First-principles data

At the DFT (PBE) level, ordered Sn0.5Si0.5O2 in Cmmm, no. 65 (+3.6% shear strain between [100] and [001]) shows a strain energy E_s of 8.112 meV per atom and a shear stress of 7.055 GPa.
According to PBE+D3, Hg in P6/mmm, no. 191 has an average Fermi velocity of 10.30 10⁵ m/s.